Calculated properties

Task: estimate the B3LYP-D4/C-PCM with 12 explicit outer waters result for [Sb(H2SiO4)(OH)2(H2O)]⁻(aq) (seesaw, singlet, ligand bound by 1 O, protonated at O ×2; ligand, in any protonation state: silicate).
Answer: average distance between Sb and the ligand's coordinating O 1.999 angstrom, Sb–O(H) bond length (avg.) 2.026 angstrom, ⟨r(Sb–OH2)⟩ 2.883 angstrom, total number of HBs donated to the outer solvating waters 5 and total number of HBs accepted from the outer solvating waters 6